When an O atom (of a hydroxyl; neighbours Ga at 1.89 Å (which has 5 O), In at 2.10 Å (6 O), Zn at 2.27 Å (5 O); H at 0.990 Å; 0.99 Å from the defect) at interstitial H (charge +1; as a hydroxyl; nearest metals Ga at 2.4 Å, Ga at 2.5 Å, Ga at 2.6 Å, In at 2.8 Å and Zn at 2.8 Å) in amorphous oxide with a metal composition of In:Ga:Zn = 2:3:1 (broadened by 1 eV, energy scale aligned to the experimental peak of ZnO) is calculated with LAK with a full core hole on r2SCAN geometries (remark: such values missed their lab check; a learned potential made the glass), the photon energy at which the O K-edge absorption cross section first reaches 0.25 Mb is 533.95 eV, the O K-edge absorption centroid position in the 528–548 eV window is 540.07 eV, the O K-edge XANES peak energy (peak 1 of 2) is 536.5 eV and the O K-edge photoabsorption peak location (no. 2 of 2) is 539.9 eV.

When the reaction Si-H + H2S → Si-SH + H2 of one molecule with one Si-H bond in hydrogenated amorphous silicon carbide (SiC:H) with 42% H (modelled as Si40C44H60) (at one 1.49 Å bond picked for a low product, with the attacked Si bonded to 1 H and 3 C, and the leaving H to 1 Si) is calculated with transition-state theory on r2SCAN+rVV10 (remark: not checked against measurements; the glass is a bond-switching model; no tunnelling or back reaction), the log₁₀ A (pre-exponential factor A in s⁻¹, with zero-point correction, 900 °C) is 13.3.